DFT results

Task: estimate the r2SCAN result for Pt substituting for Cu in Rh4CuZnGa2 [P4/mmm] (1 in 4).
Answer: substitutional energy 0.67 eV

Task: estimate the r2SCAN result for sulfur-site iodine (I_S) (next to 2 Sn and 1 Zr) in ZrSn3S4Se4 [C2/m] (1/8 substitution).
Answer: substitutional energy 0.15 eV

Q: What does PET-MAD-S 1.6 (machine-learned potential) give for Ti substituting for W in Zr2WMo3 [R-3m] (1 in 4)?
A: The substitutional energy is -0.13 eV.

Task: estimate the rVV10 result for tungsten-site bismuth (Bi_W) (next to 1 S and 5 Se) in TaW3S3Se5 [P1] (1/6 substitution).
Answer: substitutional energy 4.51 eV

Task: estimate the HSE06+D3(BJ) result for O substituting for S in SiSSe [P-1] (1 in 12) (remark: doubtful: it includes the strain energy of another functional's geometry).
Answer: substitutional energy -2.17 eV

Q: What does HSE06 give for Ta substituting for Ti in WTiC2 [Pmm2] (1 in 8)?
A: The substitutional energy is -0.43 eV.

Task: estimate the r2SCAN result for Nb substituting for Mo in TaMoAs2 [P-3m1] (1 in 9).
Answer: substitutional energy -1.07 eV

Task: estimate the optB86b-vdW result for hafnium-site tantalum (Ta_Hf) in Hf4SiP [P4/mcc] (1/16 substitution) (remark: doubtful: it includes the strain energy of another functional's geometry).
Answer: substitutional energy 0.54 eV

Q: What does vdW-DF-cx give for Sb substituting for Ti in NiAs-type TiSe [P63/mmc] (1 in 18) (remark: doubtful: it includes the strain energy of another functional's geometry)?
A: The substitutional energy is 3.90 eV.

Task: estimate the r2SCAN+D3(BJ) result for scandium-site bismuth (Bi_Sc) (site 2 of 2) in Sc6SiSe3S2 [C2/m] (1/18 substitution) (remark: doubtful: it includes the strain energy of another functional's geometry).
Answer: substitutional energy 4.65 eV

Task: estimate the MS0 result for a substitutional B impurity at the Cu site in tetragonal BaCu₂O₂ [I4₁/amd] (substituted fraction x = 1/12) (remark: doubtful: it includes the strain energy of another functional's geometry).
Answer: substitutional energy -0.73 eV

Q: What does r2SCAN give for germanium-site tin (Sn_Ge) (site 5 of 5) in Ge13Si [R3] (1/52 substitution)?
A: The substitutional energy is 0.31 eV.

Task: estimate the r2SCAN result for carbon-site oxygen (O_C) in Ti3SiCN [P-3m1] (1/8 substitution) (remark: doubtful).
Answer: substitutional energy -3.45 eV

Task: estimate the PBEsol result for scandium-site niobium (Nb_Sc) in Sc2Zn3In3 [Pmmm] (1/8 substitution).
Answer: substitutional energy 0.98 eV

Q: What does SOGGA11 give for substitutional scandium (Sc_Rh) in rhodium (1/27 substitution)?
A: The substitutional energy is -1.92 eV.

Task: estimate the rVV10 result for arsenic-site lead (Pb_As) (3-fold site) in tetraarsenic triselenide [R-3m] (1/28 substitution).
Answer: substitutional energy 0.20 eV